Calculated properties

reduced-density amorphous InGaZnO4 (ρ = 5.53 g cm⁻³), Ga atom (bonded to 4 O at 1.84 to 1.88 Å), sample 4, generated by quenching, no defect introduced | r²SCAN with semicore states (remark: such values missed their lab check; a learned potential made the glass) | quadrupole interaction constant C_Q of the ⁷¹Ga nucleus -14.6 MHz